{"compound": "tantalum niobium tungsten carbide Ta6NbWC8", "space_group": "Immm", "system": "neutral antisite Nb on the Ta sublattice (site 2 of 3), 32 atoms per supercell", "method": "r²SCAN", "average nearest-neighbor outward relaxation at the defect site [angstrom]": 0.015, "displacement d_max of the most displaced host atom [angstrom]": 0.015}
{"compound": "ordered Sn0.125Ge0.6875Si0.1875", "space_group": "Pm", "system": "neutral antisite Si on the Ge sublattice (site 5 of 11), 32 atoms per supercell", "method": "r²SCAN", "average nearest-neighbor outward relaxation at the defect site [angstrom]": -0.035, "displacement d_max of the most displaced host atom [angstrom]": 0.043}
{"compound": "yttrium scandium arsenide Y2ScAs2", "space_group": "P4/mbm", "system": "neutral Sc vacancy, 30 atoms per supercell", "method": "r²SCAN", "average nearest-neighbor outward relaxation at the defect site [angstrom]": 0.110, "displacement d_max of the most displaced host atom [angstrom]": 0.161}
{"compound": "cesium tin fluoride CsSnF3", "space_group": "Pnma", "system": "neutral Cs vacancy, 40 atoms per supercell", "method": "r²SCAN", "average nearest-neighbor outward relaxation at the defect site [angstrom]": 0.139, "displacement d_max of the most displaced host atom [angstrom]": 0.676}
{"compound": "PbCdBr2I2", "space_group": "C2/m", "system": "neutral antisite Br on the I sublattice, 36 atoms per supercell", "method": "r2SCAN+D3(BJ)", "average nearest-neighbor outward relaxation at the defect site [angstrom]": -0.048, "displacement d_max of the most displaced host atom [angstrom]": 0.143}
{"compound": "intermetallic HfRhNi2", "space_group": "P4/mmm", "system": "neutral Rh vacancy, 32 atoms per supercell", "method": "r²SCAN", "average nearest-neighbor outward relaxation at the defect site [angstrom]": -0.015, "displacement d_max of the most displaced host atom [angstrom]": 0.068}
{"compound": "In5AlAs2Sb4", "space_group": "Pmm2", "system": "neutral In vacancy (site 1 of 5), 24 atoms per supercell", "method": "GGA-PBEsol", "average nearest-neighbor outward relaxation at the defect site [angstrom]": -0.138, "displacement d_max of the most displaced host atom [angstrom]": 1.127}
{"compound": "Pt3Cu2", "space_group": "R-3m", "system": "neutral Cu vacancy, 35-atom cell", "method": "r²SCAN", "average nearest-neighbor outward relaxation at the defect site [angstrom]": -0.022, "displacement d_max of the most displaced host atom [angstrom]": 0.039}
{"compound": "Pd3AgZn", "space_group": "C2/m", "system": "neutral Ag-on-Zn antisite, 30-atom cell", "method": "r²SCAN", "average nearest-neighbor outward relaxation at the defect site [angstrom]": 0.044, "displacement d_max of the most displaced host atom [angstrom]": 0.104}
{"compound": "intermetallic CuAl7", "space_group": "P1", "system": "neutral Al vacancy (next to 8 Al and 4 Cu), 32 atoms per supercell", "method": "r²SCAN", "average nearest-neighbor outward relaxation at the defect site [angstrom]": -0.044, "displacement d_max of the most displaced host atom [angstrom]": 0.218}
{"compound": "Sc4IrZn3", "space_group": "P4/mmm", "system": "neutral Ir vacancy, 32-atom cell", "method": "r²SCAN", "average nearest-neighbor outward relaxation at the defect site [angstrom]": 0.026, "displacement d_max of the most displaced host atom [angstrom]": 0.031}
{"compound": "hafnium titanium tungsten carbide Hf3Ti2W3C4", "space_group": "P3m1", "system": "neutral antisite Ti on the W sublattice (site 1 of 3), 48 atoms per supercell", "method": "r²SCAN", "average nearest-neighbor outward relaxation at the defect site [angstrom]": -0.029, "displacement d_max of the most displaced host atom [angstrom]": 0.160}
{"compound": "intermetallic ScPtPdNi", "space_group": "Pmmm", "system": "neutral Ni vacancy, 32 atoms per supercell", "method": "r²SCAN", "average nearest-neighbor outward relaxation at the defect site [angstrom]": -0.005, "displacement d_max of the most displaced host atom [angstrom]": 0.059}
{"compound": "Ga6PAs5", "space_group": "P-4m2", "system": "neutral antisite Ga on the As sublattice (site 3 of 3), 24 atoms per supercell", "method": "GGA-PBEsol", "average nearest-neighbor outward relaxation at the defect site [angstrom]": 0.005, "displacement d_max of the most displaced host atom [angstrom]": 0.045}
{"compound": "Pb2CdSe2Te", "space_group": "Immm", "system": "neutral antisite Te on the Se sublattice, 30 atoms per supercell", "method": "r²SCAN", "average nearest-neighbor outward relaxation at the defect site [angstrom]": 0.103, "displacement d_max of the most displaced host atom [angstrom]": 0.123}
{"compound": "TaW3S3Se5", "space_group": "Pm", "system": "neutral antisite Se on the S sublattice (site 1 of 3), 24 atoms per supercell", "method": "r2SCAN+D3(BJ)", "average nearest-neighbor outward relaxation at the defect site [angstrom]": 0.049, "displacement d_max of the most displaced host atom [angstrom]": 0.055}